LDA predicts that TiGe₂O₆ (space group C222, orthorhombic) (remark: doubtful: the cell and its end members may not have kept one structure) has an energy of mixing from TiO2 and GeO2 in the P6222 structure of -16.18 meV/atom.